| Formula | Symmetry | Case | Theory | Defect formation enthalpy ΔH$_{f}$ [eV] |
|---|---|---|---|---|
| orthorhombic Ru$_{5}$Pt$_{3}$ | Cmm2 | neutral V$_{Ru}$ defect (next to 4 Pt and 8 Ru), supercell of 32 atoms, under ruthenium-rich conditions | DFT-PBEsol | 1.67 |
| tetragonal ordered LiCl$_{0.5}$Br$_{0.5}$ | P-4m2 | neutral V$_{Cl}$ defect, 32-atom supercell, referenced to the pure elements | MACE-MPA-0 (machine-learned potential) | 3.40 |